PBEsol+DMFT predicts that NiDy2BaO5(100) surface (Immm, #71) (3.7 Å thick film) has a largest persistent d-electron local moment in the paramagnet of 1.869 Bohr magnetons and an instantaneous d-shell moment (maximum over sites) of 1.911 Bohr magnetons.

r²SCAN gives UWB4 (Cmmm) a density of electronic states g(E) within roughly 0.4 eV on either side of the Fermi level of 0.477 states/eV per atom, a spin polarization near the Fermi level of 27.27 % and a highest spin magnetic moment among all atomic sites of 1.736 Bohr magnetons.

r²SCAN predicts that an Ag_Hg center in Zn2HgMgSe4 (Cm, #8) (1 out of 4) has a ΔE_sub of 0.87 eV.

HSE12+SOC gives Ag2BaGeSSe3 (P1, #1) a calculated largest energy gap near the Fermi level of 1.501 eV and a calculated energy of the lowest unoccupied state relative to the highest occupied state of 1.501 eV.

v2-sregTM predicts that Sc2Ru3In (Cmmm) has a density of electronic states g(E) within roughly 0.4 eV on either side of the Fermi level of 0.937 states/eV per atom.

PBEsol+D3 gives BaSr3O8 (Immm) (remark: doubtful) a directionally averaged hole effective mass (harmonic mean) of 2.624 m₀.

GGA-PBEsol predicts that SnCaTeO6(11-20) surface (P312, #149) (5.3 Å thick film) has a γ_surf of 1.29 J/m^2.

GGA-PBEsol gives V2TiHf3Si4Ge2 (Pmm2, #25) an avg. distance from Hf to its 12 NNs of 2.869 Å.

HSE predicts that Zr2Hf (P6/mmm, #191) has a density of electronic states g(E) within roughly 0.2 eV on either side of the Fermi level of 0.528 states/eV per atom and a Fermi-surface average of v_F of 4.116 10⁵ m/s.

rVV10 predicts that CrSeI (P21/m, #11) has an isotropic shear modulus μ (Hill approximation) of 14.46 GPa, a Young's modulus (Voigt–Reuss–Hill average) of 36.89 GPa, a highest spin magnetic moment among all atomic sites of 2.970 Bohr magnetons and a polycrystalline Poisson's ratio ν (Hill average) of 0.276.

HSE gives F substituting for O (4-fold site) in HfO2 (Pca21) (1 in 16) (remark: doubtful: it includes the strain energy of another functional's geometry) a ΔE_sub of 2.72 eV.

PBEsol+DMFT predicts that a Na_Mg center in MnSc3Mg2S8 (R-3m, #166) (1 out of 4) has a largest persistent d-electron local moment in the paramagnet of 3.951 Bohr magnetons and an instantaneous d-shell moment (maximum over sites) of 4.072 Bohr magnetons.

r²SCAN+D3(BJ) predicts that a 2D form of SnHfS2Te2 (P2/m, #10) (1 layer thick) has a cleavage energy of 0.31 J/m^2.

optB88-vdW gives GaRu2Ni2Y4 (Cm, #8) a density of electronic states g(E) within roughly 0.4 eV on either side of the Fermi level of 0.760 states/eV per atom.

SevenNet-l3i5 (machine-learned potential) gives a Co_Au center (site 2 of 3) in Ga3CuAu4La2 (P-4m2, #115) (1 out of 16) a ΔE_sub of 0.77 eV.

HSE predicts that InNiNb4C2(11-20) surface (P-6m2, #187) (6.2 Å thick film) has a density of electronic states g(E) within roughly 0.2 eV on either side of the Fermi level of 0.426 states/eV per atom.

HSE12s gives NiFe3Mn(11-20) surface (R3m, #160) (4.8 Å thick film) a net magnetization of 2.90 μ_B/atom.

PET-OMAD-S+D3(BJ) (machine-learned potential) predicts that SrHBr2 (Pm, #6) has a volume per atom of 24.0 Å3/atom.

GGA-PBEsol gives vanadium at the Sn position in gadolinium stannate (Gd2Sn2O7) (Fd-3m, #227) (1 out of 8) a cell parameter a of 10.40 Å, a doped-site bond distance d_avg, averaged over the 6 nearest neighbours of 1.949 Å and a volumetric strain based on volume per atom of -1.479 %.

GGA-PBEsol gives GaCuAu2Sc4(11-20) surface (R-3m, #166) (11.7 Å thick film) a γ_surf of 1.31 J/m^2.

vdW-DF2 gives a neutral Ag_Hf center in Ag3HfS4 (P-43m, #215) (32-atom cell, chemical potentials of the pure elements) (remark: doubtful: it includes the strain energy of another functional's geometry) a formation energy E_f of 6.37 eV.

HSE predicts that VTiNb2S2O6 (Amm2, #38) has a calculated bandgap of 0.00 eV.

TASK gives CrAgSrTe3(010) surface (P21/m, #11) (8.4 Å thick film) a net magnetization of 0.50 μ_B/atom.

HSE gives a Co_Ni center in NiSrGe3 (I4mm, #107) (1 out of 5) a density of electronic states g(E) within roughly 0.4 eV on either side of the Fermi level of 0.274 states/eV per atom.

SevenNet-l3i5 (machine-learned potential) predicts that Zn2Hg2STe3(010) surface (Cm, #8) (4.3 Å thick film) has a γ_surf of 0.07 J/m^2.

r²SCAN gives vanadium at the Ti position (next to 6 Al and 8 Ti) in Al2Ti3 (R-3m, #166) (1 out of 21) (remark: doubtful) a density of electronic states g(E) within roughly 0.4 eV on either side of the Fermi level of 0.631 states/eV per atom, a spin polarization near the Fermi level of -11.70 %, a total magnetic moment per cell of 9.238 Bohr magnetons and a highest spin magnetic moment among all atomic sites of 2.093 Bohr magnetons.

HSE predicts that a thin film exposing the (10-10) face of SnTi6Sb2 (roughly 12 angstroms thick, using the ordered phase's crystallographic axes) has a calculated bandgap of 0.00 eV.

r²SCAN+D3(BJ) predicts that a neutral V_Se center (site 1 of 3) in Sn3TiS5Se3 (P1, #1) (24-atom cell, chemical potentials of the pure elements) has a formation energy E_f of 1.42 eV.

r²SCAN predicts that Ni3Co3V(10-10) surface (P63/m, #176) (11.4 Å thick film) (remark: doubtful) has a net magnetization of 0.84 μ_B/atom.

HSE predicts that B substituting for C (5-fold site) in CaC2-III (C2/m) (1 in 16) (remark: doubtful: it includes the strain energy of another functional's geometry) has a ΔE_sub of 2.70 eV.

MACE-MPA-0 (machine-learned potential) gives TeSe2O6 (P21/c, #14) an isotropic shear modulus μ (Hill approximation) of 16.79 GPa, a Young's modulus (Voigt–Reuss–Hill average) of 43.63 GPa, a polycrystalline Poisson's ratio ν (Hill average) of 0.299, a polycrystalline longitudinal sound velocity of 3.797 km/s, a transverse wave speed c_T in a polycrystalline solid of 2.031 km/s and a Debye temperature from elastic constants of 261.2 K.

mBEEF predicts that a Pt_Ni center in NiIr (R-3m, #166) (1 out of 16) has a density of electronic states g(E) within roughly 0.4 eV on either side of the Fermi level of 1.204 states/eV per atom.